crystal	case	method	ionization potential [eV]
HfSSe	sheet, +2.4% biaxial strain in its plane	DFT (r2SCAN)	6.36